{"formula": "brookite (TiO2)", "case": "[100] axis strained by +1.5%, remaining dimensions unchanged", "xc": "rigid-ion Morse (force field)", "energy difference ΔE with respect to the unstrained lattice [meV/atom]": 2.556, "uniaxial tensile stress (negative in compression) [GPa]": 4.912}
{"formula": "Hg5Se4Te", "sg": "R3m, no. 160", "case": "biaxial ε∥ = +1.5%, (0001) plane", "xc": "PET-MAD-S 1.6 (machine-learned potential)", "energy difference ΔE with respect to the unstrained lattice [meV/atom]": 3.221, "mean in-plane stress σ∥ (positive = tensile) [GPa]": 1.118}
{"formula": "magnesium zinc oxide MgZnO2", "sg": "P3m1, no. 156", "case": "uniaxially strained by -3% along [11-20]", "xc": "LDA+U", "energy difference ΔE with respect to the unstrained lattice [meV/atom]": 4.605, "uniaxial tensile stress (negative in compression) [GPa]": -4.284}
{"formula": "barium platinum germanide BaPtGe", "sg": "P213, no. 198", "case": "biaxial ε∥ = -3%, (001) plane", "xc": "PET-OMat-S (machine-learned potential)", "energy difference ΔE with respect to the unstrained lattice [meV/atom]": 7.335, "mean in-plane stress σ∥ (positive = tensile) [GPa]": -1.429}
{"formula": "Ga5Al2P3Sb4", "sg": "R3m, no. 160", "case": "biaxial ε∥ = +2%, (0001) plane", "xc": "r2SCAN meta-GGA", "energy difference ΔE with respect to the unstrained lattice [meV/atom]": 8.425, "mean in-plane stress σ∥ (positive = tensile) [GPa]": 2.678}
{"formula": "bismuth telluride Bi8Te3", "sg": "R-3m, no. 166", "case": "[0001] axis strained by -3%, remaining dimensions unchanged", "xc": "r2SCAN+D3(BJ)", "energy difference ΔE with respect to the unstrained lattice [meV/atom]": 4.239, "uniaxial tensile stress (negative in compression) [GPa]": -1.354}
{"formula": "tungsten arsenide WAs", "sg": "Cmcm, no. 63", "case": "biaxial ε∥ = +3%, (001) plane", "xc": "PET-OMAD-S (machine-learned potential)", "energy difference ΔE with respect to the unstrained lattice [meV/atom]": 20.23, "mean in-plane stress σ∥ (positive = tensile) [GPa]": 4.678}
{"formula": "Cd3MgS2Te2", "sg": "Pmm2, no. 25", "case": "biaxial ε∥ = +1.6%, (100) plane", "xc": "PET-OMat-S+D3(BJ) (machine-learned potential)", "energy difference ΔE with respect to the unstrained lattice [meV/atom]": 3.247, "mean in-plane stress σ∥ (positive = tensile) [GPa]": 1.131}
{"formula": "intermetallic UNi5", "sg": "F-43m, no. 216", "case": "biaxial ε∥ = +1%, (001) plane", "xc": "MACE-MPA-0 (machine-learned potential)", "energy difference ΔE with respect to the unstrained lattice [meV/atom]": 1.795, "mean in-plane stress σ∥ (positive = tensile) [GPa]": 2.201}
{"formula": "cesium lutetium bismuth sulfide Cs2Lu2Bi2S", "sg": "I4/mmm, no. 139", "case": "uniaxially strained by +2.4% along [100]", "xc": "PET-OMat-S (machine-learned potential)", "energy difference ΔE with respect to the unstrained lattice [meV/atom]": 4.904, "uniaxial tensile stress (negative in compression) [GPa]": 1.642}
{"formula": "tantalum palladium sulfide Ta2PdS6", "sg": "C2/m, no. 12", "case": "(100) biaxial strain, ε∥ = +3%, ε⊥ = 0", "xc": "rVV10", "energy difference ΔE with respect to the unstrained lattice [meV/atom]": 17.40, "mean in-plane stress σ∥ (positive = tensile) [GPa]": 4.491}
{"formula": "MnCoNi6", "sg": "Pmm2", "case": "+1.5% uniaxial strain along [001]", "xc": "MEAM (force field)", "energy difference ΔE with respect to the unstrained lattice [meV/atom]": 1.785, "uniaxial tensile stress (negative in compression) [GPa]": 3.387}
{"formula": "intermetallic CoNiFeCu", "sg": "Pmm2, no. 25", "case": "(001) biaxial strain, ε∥ = +3%, ε⊥ = 0", "xc": "CHGNet 0.3.0 (machine-learned potential)", "energy difference ΔE with respect to the unstrained lattice [meV/atom]": 16.95, "mean in-plane stress σ∥ (positive = tensile) [GPa]": 7.867}
{"formula": "Pb4SnSe2Te3", "sg": "R-3m, no. 166", "case": "(0001) biaxial strain, ε∥ = +2.25%, ε⊥ = 0", "xc": "DFT (PBEsol)", "energy difference ΔE with respect to the unstrained lattice [meV/atom]": 9.842, "mean in-plane stress σ∥ (positive = tensile) [GPa]": 2.191}
{"formula": "PbHg3SSe3", "sg": "P3m1, no. 156", "case": "biaxial ε∥ = -1.5%, (0001) plane", "xc": "vdW-DF3-opt2", "energy difference ΔE with respect to the unstrained lattice [meV/atom]": 2.771, "mean in-plane stress σ∥ (positive = tensile) [GPa]": -0.936}
{"formula": "SnSi4Ge4C", "sg": "Cm", "case": "+2.25% biaxial strain in the (100) plane, other dimensions held", "xc": "DFT (PBEsol)", "energy difference ΔE with respect to the unstrained lattice [meV/atom]": 11.85, "mean in-plane stress σ∥ (positive = tensile) [GPa]": 4.086}
{"formula": "Sc6Ru4CuAu", "sg": "I4/mmm", "case": "+3% shear strain between [100] and [001]", "xc": "MACE-MPA-0 (machine-learned potential)", "energy difference ΔE with respect to the unstrained lattice [meV/atom]": 2.219, "tangential stress [GPa]": 1.384}
{"formula": "Ta6PdPt", "sg": "Pm-3", "case": "+1.6% uniaxial strain along [111], other dimensions held", "xc": "EAM (force field)", "energy difference ΔE with respect to the unstrained lattice [meV/atom]": 3.085, "uniaxial tensile stress (negative in compression) [GPa]": 3.408}
{"formula": "Ga4Se3S", "sg": "P63mc, no. 186", "case": "[1-100] axis strained by +2.4%, remaining dimensions unchanged", "xc": "MACE-MPA-0+D3(BJ) (machine-learned potential)", "energy difference ΔE with respect to the unstrained lattice [meV/atom]": 3.863, "uniaxial tensile stress (negative in compression) [GPa]": 2.061}
{"formula": "As2S2Se", "sg": "R-3m, no. 166", "case": "biaxial ε∥ = -0.75%, (0001) plane", "xc": "PET-MAD-S 1.6+D3(BJ) (machine-learned potential)", "energy difference ΔE with respect to the unstrained lattice [meV/atom]": 0.830, "mean in-plane stress σ∥ (positive = tensile) [GPa]": -0.861}
{"formula": "intermetallic Nb12MoW3", "sg": "I4/mmm, no. 139", "case": "(001) biaxial strain, ε∥ = +1%, ε⊥ = 0", "xc": "MACE-MPA-0 (machine-learned potential)", "energy difference ΔE with respect to the unstrained lattice [meV/atom]": 5.263, "mean in-plane stress σ∥ (positive = tensile) [GPa]": 4.687}
{"formula": "MnFe2Pt2Ni5", "sg": "P4/mmm", "case": "+1% uniaxial strain along [100]", "xc": "CHGNet 0.3.0 (machine-learned potential)", "energy difference ΔE with respect to the unstrained lattice [meV/atom]": 0.311, "uniaxial tensile stress (negative in compression) [GPa]": 0.745}
{"formula": "Hg4SSeTe2", "sg": "I-4, no. 82", "case": "biaxial ε∥ = +2.4%, (100) plane", "xc": "r2SCAN meta-GGA", "energy difference ΔE with respect to the unstrained lattice [meV/atom]": 3.908, "mean in-plane stress σ∥ (positive = tensile) [GPa]": 0.837}
{"formula": "PbZrO3", "sg": "P21/m", "case": "+2.4% uniaxial strain along [010]", "xc": "PET-OMAD-S (machine-learned potential)", "energy difference ΔE with respect to the unstrained lattice [meV/atom]": 3.123, "uniaxial tensile stress (negative in compression) [GPa]": 3.039}
{"formula": "In6GaAs6Sb", "sg": "R3m, no. 160", "case": "biaxial ε∥ = +2.4%, (0001) plane", "xc": "r2SCAN meta-GGA", "energy difference ΔE with respect to the unstrained lattice [meV/atom]": 11.38, "mean in-plane stress σ∥ (positive = tensile) [GPa]": 2.585}
{"formula": "CaOF", "sg": "C2/m, no. 12", "case": "biaxial ε∥ = +2.4%, (001) plane", "xc": "PBEsol+D3(BJ)-ATM", "energy difference ΔE with respect to the unstrained lattice [meV/atom]": 6.375, "mean in-plane stress σ∥ (positive = tensile) [GPa]": 3.272}
{"formula": "MnFe5GeGa", "sg": "Amm2, no. 38", "case": "uniaxially strained by +1.5% along [010]", "xc": "HSE06 hybrid DFT", "remark": "doubtful", "energy difference ΔE with respect to the unstrained lattice [meV/atom]": 2.003, "uniaxial tensile stress (negative in compression) [GPa]": 2.905}
{"formula": "Ga4BPAs4", "sg": "Imm2", "case": "+1% biaxial strain in the (100) plane", "xc": "BLYP", "energy difference ΔE with respect to the unstrained lattice [meV/atom]": 1.978, "mean in-plane stress σ∥ (positive = tensile) [GPa]": 1.384}
{"formula": "niobium silicide Nb5Si3", "sg": "I4/mcm, no. 140", "case": "biaxial ε∥ = -3.6%, (110) plane", "xc": "MACE-MPA-0 (machine-learned potential)", "energy difference ΔE with respect to the unstrained lattice [meV/atom]": 61.98, "mean in-plane stress σ∥ (positive = tensile) [GPa]": -17.78}
{"formula": "In3GaTeSe3", "sg": "R3m", "case": "-2.4% uniaxial strain along [11-20]", "xc": "PET-OMat-S+D3(BJ) (machine-learned potential)", "energy difference ΔE with respect to the unstrained lattice [meV/atom]": 2.921, "uniaxial tensile stress (negative in compression) [GPa]": -1.314}
{"formula": "calcium cobalt nickel germanide CaCoNiGe2", "sg": "I-4m2, no. 119", "case": "biaxial ε∥ = -1%, (001) plane", "xc": "DFT (PBEsol)", "energy difference ΔE with respect to the unstrained lattice [meV/atom]": 1.504, "mean in-plane stress σ∥ (positive = tensile) [GPa]": -1.295}
{"formula": "titanium chromium nitride Ti4CrN4", "sg": "I4/m, no. 87", "case": "biaxial ε∥ = +3.6%, (001) plane", "xc": "r2SCAN meta-GGA", "remark": "doubtful", "energy difference ΔE with respect to the unstrained lattice [meV/atom]": 25.12}